DFT results

ScTiZr6Cu4 in I4mm (+2.4% biaxial strain in the (001) plane) was studied in r²SCAN, where its lattice strain perpendicular to the (001) planes equals -2.732 %.
zinc tin diphosphide in P-4m2, tetragonal (+1.6% biaxial strain parallel to (001)) was studied in r²SCAN, where its lattice strain perpendicular to the (001) planes equals -1.596 %.
chalcopyrite magnesium silicon nitride in I-42d, tetragonal (+3% biaxial strain parallel to (001)) was studied in r²SCAN, where its lattice strain perpendicular to the (001) planes equals -4.705 %.
Within HSE06, Ga₃BP₄ in P-4m2, tetragonal (+1.5% biaxial strain parallel to (001)) is found to have a lattice strain perpendicular to the (001) planes of -1.092 %.
Within r²SCAN, Rb₃CdH₅ in I4/mcm, tetragonal (+0.8% biaxial strain parallel to (001)) is found to have a lattice strain perpendicular to the (001) planes of -0.551 %.
Within r²SCAN, In₂GaP₃ in I-4m2, tetragonal (-0.75% biaxial strain parallel to (001)) is found to have a lattice strain perpendicular to the (001) planes of 0.743 %.
CsKRb₂Li₄Te₄ in I4mm, tetragonal (-1.5% biaxial strain parallel to (001)) was studied in r²SCAN, where its lattice strain perpendicular to the (001) planes equals 1.459 %.
Ba₂MgF₆ in I4/mmm, tetragonal (+0.75% biaxial strain parallel to (001)) was studied in r²SCAN, where its lattice strain perpendicular to the (001) planes equals -0.764 %.
CuHg2InSe4 in I-4 (-0.5% biaxial strain in the (001) plane) was studied in r²SCAN, where its lattice strain perpendicular to the (001) planes equals 0.704 %.
K₄IBrCl₂F₄ in Amm2, orthorhombic (-3% biaxial strain parallel to (001)) was studied in r²SCAN, where its lattice strain perpendicular to the (001) planes equals 5.013 %.
Within r²SCAN, TiMo₇ in P4/mmm, tetragonal (-2% biaxial strain parallel to (001)) is found to have a lattice strain perpendicular to the (001) planes of 1.393 %.
PbSnSe₂ in P4/mmm, tetragonal (+0.8% biaxial strain parallel to (001)) was studied in r²SCAN, where its lattice strain perpendicular to the (001) planes equals -0.166 %.
Within r²SCAN, BaCa₄Cd in P4/mmm, tetragonal (-3% biaxial strain parallel to (001)) is found to have a lattice strain perpendicular to the (001) planes of 4.638 %.
Within r²SCAN, ordered Pd₄Te₀.₅S₀.₅ in P-4, tetragonal (-1.6% biaxial strain parallel to (001)) is found to have a lattice strain perpendicular to the (001) planes of 2.521 %.
MgCd2HgSe4 in I-42m (-2.4% biaxial strain in the (001) plane) was studied in HSE06, where its lattice strain perpendicular to the (001) planes equals 3.220 %.
Li₂CdI₄ in P-42m, tetragonal (+2.4% biaxial strain parallel to (001)) was studied in r²SCAN, where its lattice strain perpendicular to the (001) planes equals -3.224 %.
Within r²SCAN, Rb₅AuI₄ in I4/mmm, tetragonal (+0.5% biaxial strain parallel to (001)) is found to have a lattice strain perpendicular to the (001) planes of -0.093 %.
ordered ZnTe₀.₅Se₀.₅ in Cm, monoclinic (+0.8% biaxial strain parallel to (001)) was studied in PBEsol, where its lattice strain perpendicular to the (001) planes equals -0.790 %.
LaPbO₂Br in I4mm, tetragonal (+1% biaxial strain parallel to (001)) was studied in r²SCAN, where its lattice strain perpendicular to the (001) planes equals -1.279 %.
K2NiF4-type Ba₂ZrO₄ (-1.5% biaxial strain parallel to (001)) was studied in r²SCAN, where its lattice strain perpendicular to the (001) planes equals 1.094 %.
Within r²SCAN, BaFe2C2 in I4/mmm (-1.5% biaxial strain in the (001) plane) is found to have a lattice strain perpendicular to the (001) planes of 1.087 %.
Within r²SCAN, BaMgIn₃ in I-4m2, tetragonal (+1% biaxial strain parallel to (001)) is found to have a lattice strain perpendicular to the (001) planes of -0.621 %.
Within r²SCAN, Ta₈AlGaGe₂ in P422, tetragonal (+2.4% biaxial strain parallel to (001)) is found to have a lattice strain perpendicular to the (001) planes of -1.590 %.
Ruddlesden-Popper dibarium stannate in I4/mmm, tetragonal (+1.6% biaxial strain parallel to (001)) was studied in r²SCAN, where its lattice strain perpendicular to the (001) planes equals -1.102 %.
Within r²SCAN, cadmium silicon diphosphide in I-42d, tetragonal (-1% biaxial strain parallel to (001)) is found to have a lattice strain perpendicular to the (001) planes of 1.198 %.
Cs₂SeI₄ in I4/mmm, tetragonal (+3% biaxial strain parallel to (001)) was studied in r²SCAN, where its lattice strain perpendicular to the (001) planes equals -2.451 %.
LiCu₂BiS₄ in I-42m, tetragonal (-0.75% biaxial strain parallel to (001)) was studied in r²SCAN, where its lattice strain perpendicular to the (001) planes equals 0.954 %.
Rb2CrF5 in P4/mmm (+4.5% biaxial strain in the (001) plane) was studied in HSE06, where its lattice strain perpendicular to the (001) planes equals -0.769 %.
Within r²SCAN, Cs₂CaI₄ in I4/mmm, tetragonal (-0.8% biaxial strain parallel to (001)) is found to have a lattice strain perpendicular to the (001) planes of 0.395 %.
Within r²SCAN, trirutile-type magnesium ditantalate (+1.5% biaxial strain parallel to (001)) is found to have a lattice strain perpendicular to the (001) planes of -0.838 %.
Within r²SCAN, stannite copper manganese tin selenide (+2% biaxial strain parallel to (001)) is found to have a lattice strain perpendicular to the (001) planes of -2.582 %.
Within r²SCAN, infinite-layer SrCuO₂ (-0.8% biaxial strain parallel to (001)) is found to have a lattice strain perpendicular to the (001) planes of 0.435 %.